Computed values

1. clean Cu(111), reaction [CH2O3S]H* + RuO4 → [CH2O3S]ORuO2(OH)* at a full inhibitor layer of methanesulfonic acid (bound by MeSO3H → CH3SO3* + ½ H2; 5.4 per nm²), 10 Pa gas pressure, 1.48 nm² cell: transition-state theory on r2SCAN+rVV10 (remark: not checked against measurements; an unconfirmed saddle; the reference layer relaxed to a lower form; with estimated vibrations) log k_b (base 10, backward reaction, s⁻¹) at 250 °C -5.8, log10 of the reaction probability per impingement at T = 250 °C -11.5
2. clean Mo(110), reaction C4H7O* → C3H7* + CO* at a full inhibitor layer of butanoic acid (bound by nPrCOOH → C4H7O* + O* + ½ H2; 3.9 per nm²), supercell area of 1.54 nm²: transition-state theory on optB88-vdW//r2SCAN+rVV10 (remark: r2SCAN+rVV10 missed its lab check on layers' densities and losses; the products may lie far above their lowest places) log k_b (base 10, backward reaction, s⁻¹) at 250 °C 13.0
3. a-SiO₂ with a surface OH coverage of 4.1 per nm², reaction O-H* + MoCp2H2 → O-MoH(C5H5)2* + H2 (MoCp2H2 = bis(cyclopentadienyl)dihydridomolybdenum), 10 Pa gas pressure, 1.45 nm² cell: transition-state theory on HSE06-D3(BJ)//r2SCAN+rVV10 (remark: r2SCAN+rVV10 missed its lab check on sticking probabilities; a higher saddle may lie on the way; one patch of a glass that a learned potential made; the reference surface relaxed to a lower form; the slab has a lower form; the surface rearranged as it relaxed) log k_b (base 10, backward reaction, s⁻¹) at 250 °C -0.2, log10 of the reaction probability per impingement at T = 250 °C -7.3
4. a-Al₂O₃ with a surface OH coverage of 7.2 per nm², reaction PH3 → PH2* + H* (with the H going to the surface's O), 10 Pa gas pressure, 1.11 nm² cell: transition-state theory on rev-vdW-DF2//r2SCAN+rVV10 (remark: this method missed its lab check on sticking probabilities; one patch of a glass that a learned potential made; other bonds change too; the slab has a lower form) log k_b (base 10, backward reaction, s⁻¹) at 250 °C 6.8
5. clean Ru(0001), reaction Ru(EtCp)2 → C14H17Ru* + H* (by C-H scission; Ru(EtCp)2 = bis(ethylcyclopentadienyl)ruthenium) at a full inhibitor layer of chlorotrimethylsilane (bound by SiMe3Cl → SiC3H8Cl* + ½ H2; 1.9 per nm²), 10 Pa gas pressure, 1.57 nm² cell: transition-state theory on r2SCAN+rVV10 (remark: not checked against measurements; an unconfirmed saddle; other bonds change too; the inhibitors move aside, over an unknown barrier; with estimated vibrations) log k_b (base 10, backward reaction, s⁻¹) at 250 °C 13.0, log10 of the reaction probability per impingement at T = 250 °C 0.0
6. clean W(110), reaction Hf(NMe2)4 → C8H23HfN4* + H* (by C-H scission; Hf(NMe2)4 = tetrakis(dimethylamido)hafnium) at a full inhibitor layer of methanesulfonic acid (bound by MeSO3H → CH3SO3* + ½ H2; 6.1 per nm²), less one molecule per cell,, 10 Pa gas pressure, 1.48 nm² cell: transition-state theory on rev-vdW-DF2//r2SCAN+rVV10 (remark: not checked against measurements; a lower path may exist; a product has no bond to the surface, and might desorb; an unconfirmed saddle; the inhibitors move aside, over an unknown barrier; with estimated vibrations) log k_b (base 10, backward reaction, s⁻¹) at 250 °C 0.5
7. TiN(100) (clean surface), reaction MoCl5 → MoCl4* + Cl* at a full inhibitor layer of butyltrihydroxysilane (bound by Si(nBu)(OH)3 → SiC4H11O3* + ½ H2; 5.6 per nm²), less one molecule per cell,, 10 Pa gas pressure, 1.78 nm² cell: transition-state theory on rev-vdW-DF2//r2SCAN+rVV10 (remark: not checked against measurements; a product has no bond to the surface, and might desorb; an unconfirmed saddle; with estimated vibrations) log k_b (base 10, backward reaction, s⁻¹) at 400 °C 3.8
8. amorphous Si3N4 with 4.3 NH2 and 4.3 NH per nm², reaction NH2* + OctPO3H2 → C8H18O3P* + NH3 (OctPO3H2 = octylphosphonic acid), 2.33 nm² cell, gas at 10 Pa: transition-state theory on r2SCAN+rVV10 (remark: this method missed its lab check on sticking probabilities; its edge-sharing tetrahedra may be unusually reactive; one patch of a glass that a learned potential made; other bonds change too; the slab has a lower form; with estimated vibrations) log k_b (base 10, backward reaction, s⁻¹) at 250 °C 3.6
9. wurtzite CoO(0001) with 5.7 bridging OH per nm² (a model of cobalt's native oxide), reaction [C2H3O2]* + HfCl4 → Cl* + [C2H3O2]HfCl3* at a full inhibitor layer of acetic acid (bound by AcOH + OH* → C2H3O2* + H2O; 5.7 per nm²), 1.40 nm² cell, gas at 10 Pa: transition-state theory on HSE06-D3(BJ)//r2SCAN+rVV10 (remark: not checked against measurements; a higher saddle may lie on the way; an unconfirmed saddle; in the adsorbed product the ligand only bridges to the surface; with estimated vibrations) log k_b (base 10, backward reaction, s⁻¹) at 250 °C 0.9
10. a-HfO₂ with a surface OH coverage of 6.7 per nm², reaction O-H* + Hf(NMe2)4 → O-Hf(NMe2)3* + HNMe2 (Hf(NMe2)4 = tetrakis(dimethylamido)hafnium) at a full inhibitor layer of 1,3-dimethylimidazol-2-ylidene (bound by IMe + H* → C5H9N2*; 0.8 per nm²), 10 Pa gas pressure, 1.19 nm² cell: transition-state theory on rev-vdW-DF2//r2SCAN+rVV10 (remark: not checked against measurements; one patch of a glass that a learned potential made; with estimated vibrations) log k_b (base 10, backward reaction, s⁻¹) at 250 °C 4.1, Arrhenius desorption energy E_des of the gaseous product, T = 250 °C 0.77 eV, log10 k in s⁻¹ for the product desorption step at 250 °C 11.8, log10 of the reaction probability per impingement at T = 250 °C 0.0
11. a-Ta₂O₅ with a surface OH coverage of 4.7 per nm², reaction O-H* + Hf(NMe2)4 → O-Hf(NMe2)3* + HNMe2 (Hf(NMe2)4 = tetrakis(dimethylamido)hafnium) at a full inhibitor layer of trimethoxy(propyl)silane (bound by Si(nPr)(OMe)3 + H* → SiC5H13O2* + CH4O; 1.6 per nm²), less one molecule per cell,, 10 Pa gas pressure, 1.27 nm² cell: transition-state theory on HSE06-D3(BJ)//r2SCAN+rVV10 (remark: not checked against measurements; a higher saddle may lie on the way; an unconfirmed saddle; one patch of a glass that a learned potential made; the slab has a lower form; with estimated vibrations) log k_b (base 10, backward reaction, s⁻¹) at 250 °C -0.7, log10 of the reaction probability per impingement at T = 250 °C -0.3